Compound & Symmetry & Method & Result \\
\hline
Ca₂Pb₃O₈ & C2/m, #12 & DFT (PBEsol) & Hill-averaged shear modulus GH 36.12 GPa; VRH-averaged elastic modulus E 96.36 GPa; Poisson's ratio (Hill) 0.334; polycrystalline longitudinal sound velocity 4.555 km s⁻¹; isotropic aggregate VS 2.275 km s⁻¹ \\
ZnHfN₂ & I4̄2d, #122 & DFT (PBEsol) & Hill-averaged shear modulus GH 48.63 GPa; VRH-averaged elastic modulus E 132.0 GPa; C11 183.0 GPa; C12 131.1 GPa; C13 136.5 GPa \\